DFT results

Compound, Space group, Case, Method, Remark, Surface energy [J/m2]
CaY2Ru, P4/mmm, "(110) surface, 12.0 Å film", r2SCAN+rVV10, -, 1.11
MoCo2Al, P4/mmm, "(110) surface, 3.8 Å film", MS1, doubtful: it includes the strain energy of another functional's geometry, 2.88
intermetallic HfNbAg, P4/nmm, "(100) face, 5.1 Å slab", DFT-PBEsol, -, 2.09
intermetallic Ti8Ta, I4/mmm, "(110) face, 6.1 Å slab", DFT-HSE06, doubtful: it includes the strain energy of another functional's geometry, 1.74
intermetallic V4W3Mn, P4/mmm, "(110) face, 6.4 Å slab", DFT (LDA), doubtful: it includes the strain energy of another functional's geometry, 3.62
Y4SiAs2Se, I-4m2, "(100) face, 14.3 Å slab", SOGGA, doubtful: it includes the strain energy of another functional's geometry, 0.83
Sc4Rh5In, P4/mmm, "(110) surface, 9.1 Å film", DFT-PBEsol, -, 1.71
intermetallic MgTaPt2, P4/mmm, "(110) face, 10.1 Å slab", HISS+SOC, doubtful: it includes the strain energy of another functional's geometry, 2.18
intermetallic Fe5PtPdNi3, Amm2, "(010) face, 3.6 Å slab", DFT-PBEsol, -, 2.50
Y6C2N, C2/m, "(010) surface, 7.1 Å film", DFT (LDA), doubtful: it includes the strain energy of another functional's geometry, 1.57
intermetallic Sc5Co4Cu, P4/mmm, "(110) face, 8.7 Å slab", DFT-PBEsol, -, 1.76
intermetallic Mo6Cr7, R-3m, "(10-11) face, 4.1 Å slab", SevenNet-0 (machine-learned potential), -, 2.65
Sc3CAs, Cmcm, "(100) face, 7.1 Å slab", SOGGA, doubtful: it includes the strain energy of another functional's geometry, 1.78
ordered AlP0.4Sb0.6, R3m, "(11-20) face, 8.3 Å slab", DFT (LDA), doubtful: it includes the strain energy of another functional's geometry, 0.70
Na2LiCoH6 (sodium lithium cobalt hydride), Fm-3m, "(110) face, 7.4 Å slab", DFT-r2SCAN, -, 0.71
Sc3Se (scandium selenide), Cmcm, "(001) face, 8.5 Å slab", DFT (LDA), doubtful: it includes the strain energy of another functional's geometry, 1.65